First-principles data

According to LDA on PBEsol geometries, randomly placed interstitial F atoms in CuAl2 (I4/mcm) (2.9 per 100 lattice sites) has an electronic density of states at the Fermi energy, N(EF) of 0.33 states/(eV atom). According to HSE06 at r2SCAN's lattice, B on Al's site next to Si on Al's site in wurtzite AlN (P63mc) (charge +1, C1 symmetry, local vibrational mode: the 2nd highest of 4) (remark: may lie within the host's longitudinal optical band) has a harmonic vibrational wavenumber of 945 cm^-1. According to RPBE, Si substituting for Ru at the Σ3 (112)[1-10] symmetric tilt grain boundary in CsCl-type RuAl (one solute atom per 0.87 nm²) (remark: not checked against measurements) has a ΔE_seg for the lowest-energy segregation site, bulk RuAl substitutional reference (negative = attractive) of -0.72 eV. At the RPBE//r2SCAN+rVV10 level, the reaction OH* + H2O2 → OOH* + H2O (surface group's replacement) on OH-functionalized amorphous InGaZnO4 (6.9 groups/nm²) (periodic cell with a 1.16 nm² cross section) (remark: not checked against measurements; a higher saddle may lie on the way; one patch of a glass that a learned potential made) shows an Ea (from the adsorbed state) of 0.47 eV, an E(TS) − E(separated reactants) of 0.40 eV, an E(TS) − E(adsorbed products) of 0.36 eV and an overall barrier Eb (biggest climb from any state to a downstream state, up to and including desorption) of 0.47 eV.